First-principles data

r²SCAN+rVV10 run on Fr2BiInI6 in Fm-3m finished: E_hull = 31 meV/atom, mass density = 5.30 g cm⁻³, formation enthalpy with spin-orbit coupling = -1.000 eV per atom
r2SCAN meta-GGA run on Mg₃Pd₂Sn₂ in C2/m, monoclinic finished: volume = 19.5 Å^3/atom